{"formula": "clean CoSi2(111) terminated by a Si-Co-Si trilayer", "case": "tricarbonyl(trimethylenemethane)ruthenium adsorbed, supercell area of 1.10 nm²", "xc": "r²SCAN+rVV10", "remark": "a lower, reacted state exists; includes a rearrangement of the surface; the adsorbed molecule has a nearly broken bond", "nearest-neighbor distance from the molecule's Ru to surface Si [Å]": 2.25, "nearest-neighbor distance from the molecule's C to surface Si [Å]": 1.94, "nearest-neighbor distance from the molecule's C to surface Co [Å]": 1.95, "largest Ru-C bond stretch on adsorption [%]": 43, "net Bader charge of the adsorbed molecule [e]": -1.92}
{"formula": "unpassivated (010)-oriented NiSi (Pnma axes, with b the smallest lattice constant)", "case": "bis(cyclopentadienyl)ruthenium adsorbed, supercell area of 1.13 nm²", "xc": "r²SCAN+rVV10", "remark": "the adsorbed molecule has a nearly broken bond; the slab has a lower form", "nearest-neighbor distance from the molecule's Ru to surface Si [Å]": 2.34, "nearest-neighbor distance from the molecule's C to surface Si [Å]": 1.99, "nearest-neighbor distance from the molecule's C to surface Ni [Å]": 2.31, "largest Ru-C bond stretch on adsorption [%]": 103, "net Bader charge of the adsorbed molecule [e]": -0.76}